DFT results

[Ru(H2PO4)(OH)3(H2O)2](aq), octahedral, triplet, ligand bound by 1 phosphoryl O, protonated at phosphoryl O ×2; ligand, in any protonation state: phosphate by B3LYP-D4/C-PCM with no outer waters → bond length from Ru to the phosphoryl O of the ligand 2.041 Å, shortest ruthenium–hydroxide bond length 1.897 Å, maximum Ru–OH bond distance 1.960 Å, minimum Ru–O(H2O) bond distance 2.130 Å, longest Ru–O(aqua) distance 2.168 Å